DFT results

CCSD(T)//PBE0-D3(BJ) gives the gas-phase reaction MoF5 + NH3 → MoF4(NH2) + HF (remark: not checked against measurements) a reaction enthalpy at 298 K of -36.4 kJ/mol.
r²SCAN-D4//PBE0-D3(BJ) gives the gas-phase reaction CH3CH2I → C2H5 + I a reaction enthalpy at 298 K of 211.4 kJ/mol.
CCSD(T)//ωB97X-D3(BJ) predicts that AlF$_{3}$ + Zn(C$_{2}$H$_{5}$)$_{2}$ → Al(C$_{2}$H$_{5}$)F$_{2}$ + Zn(C$_{2}$H$_{5}$)F (gas-phase ligand exchange) (remark: not checked against measurements) has a reaction enthalpy at 298 K of 65.8 kJ/mol.
r²SCAN-D4//ωB97X-D3(BJ) gives WF$_{6}$ + SiH$_{2}$ → W(SiH$_{2}$F)F$_{5}$ (insertion, gas phase) (remark: the same calculation in ωB97M-V missed its lab check on transition metals' reaction enthalpies) a reaction enthalpy at 298 K of -200.8 kJ/mol.
CCSD(T)//ωB97X-D3(BJ) predicts that CuCl + Si$_{2}$H$_{6}$ → CuH + SiH$_{3}$SiH$_{2}$Cl (gas-phase ligand exchange) (remark: not checked against measurements) has a reaction enthalpy at 298 K of 35.6 kJ/mol.
PW6B95-D3(BJ)//ωB97X-D3(BJ) gives the gas-phase abstraction SiCl4 + CH3 → SiCl3 + CH3Cl a reaction enthalpy at 298 K of 95.3 kJ/mol.
r²SCAN-D4//ωB97X-D3(BJ) gives SiHCl$_{3}$ + Al(CH$_{3}$)$_{3}$ → SiCl$_{3}$CH$_{3}$ + AlH(CH$_{3}$)$_{2}$ (gas-phase ligand exchange) (remark: not checked against measurements) a reaction enthalpy at 298 K of -18.3 kJ/mol.
PBE0-D3(BJ)//ωB97X-D3(BJ) predicts that SiCl(CH$_{3}$)$_{3}$ + SiH$_{2}$ → CH$_{3}$Si(CH$_{3}$)$_{2}$SiH$_{2}$Cl (insertion, gas phase) has a reaction enthalpy at 298 K of -220.8 kJ/mol.
r²SCAN-D4//ωB97X-D3(BJ) gives the gas-phase reaction WF6 + Si(O)(OSiH3)2 → W(OSiF(OSiH3)2)F5 (second reactant: a molecular model of a silanone, which is an Si=O; surface modeled: silica) (remark: not checked against measurements) a reaction enthalpy at 298 K of -339.9 kJ/mol.
ωB97M-V//ωB97X-D3(BJ) gives the gas-phase reaction WCl5 + SiH(OSiH3)3 → WHCl4 + SiCl(OSiH3)3 (second reactant: a molecular model of a hydride; surface modeled: silica) (remark: not checked against measurements; strong spin-orbit coupling is left out) a reaction enthalpy at 298 K of -26.4 kJ/mol, a Gibbs energy of reaction at 100 °C and 1 bar of -40.9 kJ/mol, a Gibbs energy of reaction at 200 °C and 1 bar of -44.2 kJ/mol, a Gibbs energy of reaction at 300 °C and 1 bar of -47.3 kJ/mol and a Gibbs energy of reaction at 400 °C and 1 bar of -50.3 kJ/mol.
PBE0-D3(BJ) gives the gas-phase reaction Li(NEt2) → Li(NHEt) + C2H4 (remark: not checked against measurements) a reaction enthalpy at 298 K of 100.9 kJ/mol and a reaction entropy at 298 K and 1 bar of 164 J/(mol K).
ωB97M-V//PBE0-D3(BJ) predicts that the gas-phase reaction Mo((CH3)3CN)2(N(CH3)2)2 → Mo((CH3)3CN)(N(CH3)2)2 + (CH3)3CN (remark: not checked against measurements; a ground state's spin is unsure; a species has a lower, rearranged form) has a reaction enthalpy at 298 K of 453.5 kJ/mol.
CCSD(T)//PBE0-D3(BJ) predicts that the gas-phase reaction SiBr2Cl2 → SiBr2Cl + Cl (remark: not checked against measurements) has a reaction enthalpy at 298 K of 441.0 kJ/mol.
ωB97M(2)//PBE0-D3(BJ) predicts that the gas-phase reaction SnH3F → SnH2 + HF (remark: not checked against measurements) has a reaction enthalpy at 298 K of 134.6 kJ/mol.
r²SCAN-D4//ωB97X-D3(BJ) (ωB97X-V for some structures) predicts that the gas-phase silylation Ru(Me-amd)2(CO)2 + SiH4 → Ru(Me-amd)(SiH3)(CO)2 + HMe-amd (HMe-amd: N,N'-dimethylacetamidine, Me-amd: N,N'-dimethylacetamidinate) (remark: not checked against measurements) has a reaction enthalpy at 298 K of 4.7 kJ/mol.
PBE0-D3(BJ)//ωB97X-D3(BJ) gives the gas-phase abstraction VCl4 + H → VCl3 + HCl (remark: the same calculation in ωB97M-V missed its lab check on transition metals' reaction enthalpies) a reaction enthalpy at 298 K of -134.7 kJ/mol.